Simulation summary

aluminum [No. 225], decohesion at a (111) layer of interstitial hydrogen atoms, Γ_H = 7.26 nm⁻² (1 per 2 primitive 2D cells), cell charge q = 0, cleaved between atomic planes spaced by 2.30 Å; r²SCAN (remark: not checked against measurements); relaxed cleavage energy (sum over both faces) 1.163 J/m²
niobium(IV) carbide [No. 225], (100) cleavage, interlayer spacing 2.24 Å at the cut, mixed Nb/C termination on both faces; RPBE on rescaled r²SCAN geometries (remark: not checked against measurements); relaxed work of separation W_sep in the 1×1 surface cell (both surfaces combined) 2.43 J/m²; ideal work of separation W_sep to create two unrelaxed surfaces 3.22 J/m²; critical stress σc for rigid cleavage, estimated at the r²SCAN peak-stress opening 29.7 GPa
Ni₂Al₃ intermetallic [No. 164], (0001) cleavage, D513 structure, cut between atomic planes 1.44 Å apart, with Al outermost on both sides; PBEsol on rescaled r²SCAN geometries (remark: not checked against measurements); relaxed work of separation W_sep in the 1×1 surface cell (both surfaces combined) 3.70 J/m²; ideal work of separation W_sep to create two unrelaxed surfaces 3.76 J/m²; critical stress σc for rigid cleavage, estimated at the r²SCAN peak-stress opening 23.7 GPa
purple gold [No. 225], (111) cleavage, cubic fluorite phase, cleavage between two adjacent Al planes spaced 1.73 Å apart; PBEsol on rescaled r²SCAN geometries (remark: not checked against measurements); relaxed work of separation W_sep in the 1×1 surface cell (both surfaces combined) 2.45 J/m²; ideal work of separation W_sep to create two unrelaxed surfaces 2.50 J/m²; critical stress σc for rigid cleavage, estimated at the r²SCAN peak-stress opening 17.0 GPa
copper [No. 225], (111) cleavage through a layer of substitutional Fe on Cu sites, Γ_Fe = 4.52 nm⁻² (1 per 4 primitive 2D cells), cell charge q = 0, cleaved between atomic planes spaced by 2.06 Å; r²SCAN+rVV10 on r²SCAN geometries (remark: not checked against measurements); relaxed cleavage energy (sum over both faces) 3.80 J/m²
tantalum mononitride [No. 187], (0001) cleavage, WC-type, stepped cleavage, 2.94 × 5.09 Å surface cell; RPBE on rescaled r²SCAN geometries (remark: not checked against measurements; may be of another magnetic state); relaxed cleavage energy (sum over both faces, most stable structure found in r2SCAN) 5.66 J/m²
cobalt [No. 194], (0001) cleavage through a layer of substitutional Ru on Co sites, Γ_Ru = 4.78 nm⁻² (1 per 4 primitive 2D cells), cell charge q = 0, cleaved between atomic planes spaced by 1.98 Å; RPBE on rescaled PBEsol geometries (remark: not checked against measurements); relaxed cleavage energy (sum over both faces) 3.70 J/m²
metallic rhodium [No. 225], decohesion at a (111) layer of interstitial hydrogen atoms, Γ_H = 4.0 nm⁻² (1 per 4 primitive 2D cells), cell charge q = 0, cleaved between atomic planes spaced by 2.19 Å; PBEsol on rescaled r²SCAN geometries (remark: not checked against measurements; may be of another magnetic state); relaxed cleavage energy (sum over both faces) 4.39 J/m²
AlN [P63mc], cleavage on the (01-12) plane, wurtzite structure, with a stepped cut in a cell of 6.21 × 7.96 Å at 67°; PBEsol on rescaled r²SCAN geometries (remark: not checked against measurements; may depend on the slab's thickness); relaxed cleavage energy (sum over both faces, most stable structure found in r2SCAN) 6.01 J/m²
ruthenium aluminide [No. 221], (110) cleavage, interlayer spacing 2.11 Å at the cut, mixed Ru/Al termination on both faces; PBEsol on rescaled r²SCAN geometries (remark: not checked against measurements; may be of another magnetic state); relaxed work of separation W_sep in the 1×1 surface cell (both surfaces combined) 5.06 J/m²; ideal work of separation W_sep to create two unrelaxed surfaces 5.06 J/m²; critical stress σc for rigid cleavage, estimated at the r²SCAN peak-stress opening 34.9 GPa
CdTe [F-43m], cleavage on the (110) plane, cut between atomic planes 2.32 Å apart, with Cd and Te outermost on both sides; r²SCAN+rVV10 on r²SCAN geometries (remark: not checked against measurements); relaxed work of separation W_sep in the 1×1 surface cell (both surfaces combined) 0.737 J/m²; ideal work of separation W_sep to create two unrelaxed surfaces 1.227 J/m²; critical stress σc for rigid cleavage, estimated at the r²SCAN peak-stress opening 7.29 GPa
Al3Sc [Pm-3m], cleavage on the (111) plane, L12 structure, cut between atomic planes 2.36 Å apart, with Al and Sc outermost on both sides; r²SCAN+rVV10 on r²SCAN geometries (remark: not checked against measurements); relaxed work of separation W_sep in the 1×1 surface cell (both surfaces combined) 3.03 J/m²; ideal work of separation W_sep to create two unrelaxed surfaces 3.15 J/m²; critical stress σc for rigid cleavage, estimated at the r²SCAN peak-stress opening 19.6 GPa
indium(III) phosphide [No. 216], (110) cleavage, interlayer spacing 2.09 Å at the cut, mixed In/P termination on both faces; PBEsol on rescaled r²SCAN geometries (remark: not checked against measurements); relaxed work of separation W_sep in the 1×1 surface cell (both surfaces combined) 1.386 J/m²; ideal work of separation W_sep to create two unrelaxed surfaces 2.20 J/m²; critical stress σc for rigid cleavage, estimated at the r²SCAN peak-stress opening 14.3 GPa
aluminium oxide [No. 167], (0001) cleavage, corundum structure, cleaved between layers 0.48 Å apart, both surfaces Al-terminated; r²SCAN (remark: not checked against measurements); relaxed work of separation W_sep in the 1×1 surface cell (both surfaces combined) 3.81 J/m²; ideal work of separation W_sep to create two unrelaxed surfaces 8.01 J/m²; maximum traction under rigid separation 55.1 GPa; separation δ at maximum traction 0.54 Å; unrelaxed work of separation per bond broken 1.63 eV
calcium fluoride [No. 225], (111) cleavage, cubic fluorite phase, cleavage between two adjacent F planes spaced 1.57 Å apart; r²SCAN+rVV10 on r²SCAN geometries (remark: not checked against measurements); relaxed work of separation W_sep in the 1×1 surface cell (both surfaces combined) 1.22 J/m²; ideal work of separation W_sep to create two unrelaxed surfaces 1.224 J/m²; critical stress σc for rigid cleavage, estimated at the r²SCAN peak-stress opening 9.93 GPa
nickel monoaluminide [No. 221], (110) cleavage, interlayer spacing 2.02 Å at the cut, mixed Ni/Al termination on both faces; RPBE on rescaled r²SCAN geometries (remark: not checked against measurements); relaxed work of separation W_sep in the 1×1 surface cell (both surfaces combined) 2.88 J/m²; ideal work of separation W_sep to create two unrelaxed surfaces 2.99 J/m²; critical stress σc for rigid cleavage, estimated at the r²SCAN peak-stress opening 22.7 GPa